DFT results

Cl4 Ga1 Li1 (P2_1/c), (100) facet, terminated by Cl over GaCl, from the bulk band edges by hybrid DFT (HSE06) → IP 9.44 eV
H1 In1 O4 Se1 (P-1), (011) facet, terminated by SeO (out of SeO2) over O, O (out of SeO2) and InO, from the bulk band edges by hybrid DFT (HSE06) → IP 7.85 eV
B2 O6 Sr1 V1 (P-1), (100) facet, terminated by half a plane of O over B, O, half a plane of O and SrV, from the bulk band edges by hybrid DFT (HSE06) → IP 7.22 eV
Hf1 O3 Sr1 (Cmcm), (110) facet, terminated by 2 O over O, from the bulk band edges by hybrid DFT (HSE06) → IP 7.12 eV